Simulation summary

According to HSE06, a (010)-oriented surface of Co7Ga3 in C2/m (8.1 Å film) (remark: doubtful: the cells may be in different spin or electronic states, so their differences needn't come from the stated change) has a net moment of 1.28 μB/atom.
According to MS0, Nb-site As in Nb2C in P-3m1 (1 in 18) has a density of states within about 0.4 eV of the Fermi level of 0.375 states/eV per atom.
According to r2SCAN+SOC, the neutral Cu vacancy (site 9 of 10) in AgCu19 in P-1 (40-atom cell) has a density of states within about 0.4 eV of the Fermi level of 0.287 states/eV per atom.
At the PBEsol level, Ti3VO8 in Immm shows a density of states within about 0.4 eV of the Fermi level of 0.308 states/eV per atom, a spin polarisation near the Fermi level of 79.08 %, a largest spin moment on one atom of 0.831 μB and an energy of mixing from VO2 and TiO2 in the P42/mnm structure of 24.71 meV/atom.
According to PBEsol, MgHgZnTe3 in Cm has a mean electron mass of 0.07 m_e.
At the rev-vdW-DF2 level, a thin (110)-oriented layer of CaY2Ru (about 10 Å thick (on the ordered crystal's own axes)) shows a work function of 3.23 eV.
At the AM05 level, ZnCd3Ge2Pb2As8 in C2 (remark: doubtful: it includes the strain energy of another functional's geometry) shows an energy of mixing from Zn2GePbAs4 and Cd2GePbAs4 in the I-42m structure of 3.299 meV/atom.
According to PET-MAD-S 1.6 (machine-learned potential), FrNa2LiCu2P2 in C2/m has an elastic Debye temperature of 226.6 K.
According to HSE06, CrRh5 in Amm2 has a volume of 13.1 Å³/atom.
According to HISS, a (100)-oriented surface of CaMnOS in Cmc21 (5.6 Å film) (remark: not the ground state) has a largest spin moment on one atom of 4.187 μB.
At the r2SCANh level, Ta-site Ru in Ta2O5 in Cmmm (1 in 8) shows a calculated widest gap near the Fermi level of 1.847 eV, a calculated gap between filled and empty levels of 1.847 eV and a net spin moment of the cell of 3 μB. Experimentally, undoped Ta2O5 (phase not stated) has a band gap of 4.0 eV.
According to HSE06, Mo-site Nb (site 2 of 2) in Mo2Ru3Co3 in P-6m2 (1 in 6) has a substitution energy of -0.56 eV.